[HSE06+BSE] scheelite lutetium orthovanadate, under an applied pressure of 10 GPa (remark: doubtful): binding energy of the lowest direct exciton = 0.715 eV, refractive index at 589 nm with excitons = 2.361
[G0W0+BSE] cadmium titanium tungsten oxide CdTiWO₆ [No. 149]: binding energy of the lowest direct exciton = 0.486 eV, refractive index at 589 nm with excitons = 2.387
[HSE06+BSE] ordered BaI₀.₅Br₁.₅ [No. 115]: binding energy of the lowest direct exciton = 0.651 eV, refractive index at 589 nm with excitons = 2.034
[HSE06+BSE] MgHfO₃ (magnesium hafnate) [No. 155]: binding energy of the lowest direct exciton = 1.032 eV, energy of the lowest bright exciton = 4.502 eV, refractive index at 589 nm with excitons = 2.008